Simulation summary

When a 5-atom Re cluster on bare CoSi2(111), ending in a Si-Co-Si trilayer (lowest-lying isomer found, unreacted with the support) is calculated with r²SCAN+rVV10 (remark: this method missed its lab check; a much lower form counts as reacted only by a slightly stretched bond; rests on an intact structure that is metastable against reacting with the surface; the program warned about an electronic state; the flat form isn't level), the energy to detach one atom as an isolated adatom is -1.21 eV.